First-principles data

Calculations on a sheet of 2H-WSSe [P63mc] (1 layer thick) with DFT (LDA) (remark: doubtful) yield an electron affinity of 3.33 eV.

With PW91, we obtain for a (001) film of ScLuO3 (film thickness ~12 Å, plane indexed on the ordered lattice) an electron affinity of 2.08 eV.

With PW91, we obtain for the (11-20) surface of MgZnTe2 [R3m] (6.6 Å film) an electron affinity of 3.59 eV.

Measurements on ZrO2 (phase not stated) find an electron affinity of 2.5 eV. With DFT (LDA), we obtain for a (0 0 1)-oriented m-zirconium(IV) oxide surface (8.0 Å thick) an electron affinity of 3.66 eV.

With HSE06@PBE, we obtain for a (0 1 0)-oriented ordered Ga0.2Al0.8As surface [Cm] (4.0 Å thick) an electron affinity of 3.43 eV.

Calculations on a (0001)-oriented YbMg2Sb2 surface [P-3m1] (14.8 Å thick) with HSE03 (remark: 4f levels left out) yield an electron affinity of 2.56 eV.

With DFT-r2SCAN, we obtain for a (1 1 0)-oriented ordered PbS0.5Se0.5 surface [P4/mmm] (12.0 Å thick) an electron affinity of 3.07 eV.

Calculations on a (11-20)-oriented PbSnSTe surface [R3m] (8.6 Å thick) with DFT (LDA) yield an electron affinity of 4.00 eV.

Calculations on the (010) surface of GeSi2N4 [P21/m] (7.4 Å film) with DFT-r2SCAN yield an electron affinity of 4.66 eV.

Calculations on a (0 1 0)-oriented ordered Hf0.5Ti0.5O2 surface [Pc] (10.0 Å thick) with vdW-DF-cx yield an electron affinity of 4.39 eV.

With DFT-PBE, we obtain for a (11-20) film of AlBAs2 (~9 Å slab cut parallel to {110} of the cubic parent structure, with Sb occupying the outermost As sites) an electron affinity of 4.32 eV.

With optB88-vdW, we obtain for a (001) film of strontium monosulfide (ca. 9 Å thick, outermost strontium exchanged for calcium) an electron affinity of 2.26 eV.

Calculations on a (0 1 0)-oriented ordered Hf0.5Zr0.5S2 surface [P21/c] (6.3 Å thick) with DFT-PBEsol yield an electron affinity of 4.58 eV.

Calculations on a sheet of MoTeSe with DFT-PBE (remark: doubtful) yield an electron affinity of 3.89 eV.

Calculations on a sheet of chromium thiobromide [Pmmn] (1 layer thick) with DFT-HSE06 yield an electron affinity of 5.13 eV.

With DFT-PBE, we obtain for a (0 0 1)-oriented CsBSe3 surface [P21/c] (5.9 Å thick) an electron affinity of 2.88 eV.

Calculations on a sheet of W2MoS6 [Cm] (1 layer) with DFT-PBEsol yield an electron affinity of 3.85 eV.

Calculations on a (10-11)-oriented magnesium metagermanate ilmenite surface (8.2 Å thick) with DFT-PBE yield an electron affinity of 3.99 eV.

Calculations on the (11-20) surface of GeSiCSn [P3m1] (7.5 Å film) with DFT-PBEsol yield an electron affinity of 4.45 eV.

Calculations on a (1 0 0)-oriented Ga3AsSb2 surface [Imm2] (6.4 Å thick) with DFT-HSE06 yield an electron affinity of 4.34 eV.

With optB86b-vdW, we obtain for a (1 0 0)-oriented B3Sb2As surface [Imm2] (7.2 Å thick) an electron affinity of 4.74 eV.

With PBE+D3, we obtain for the (11-20) surface of Al2PAs [R3m] (7.9 Å film) an electron affinity of 4.25 eV.

With WC, we obtain for a sheet of CdI2-type platinic oxide (5 layers thick) an electron affinity of 5.83 eV.

Calculations on a (0 0 1)-oriented La2CdSnO6 surface [P21/c] (9.0 Å thick) with DFT-PBEsol yield an electron affinity of 3.66 eV.